At the hybrid DFT (HSE06) level, a (11-20) slab of rhombohedral magnesium nitride (space group R-3c) (t_film = 5.4 Å) shows an electron affinity of 2.2 eV.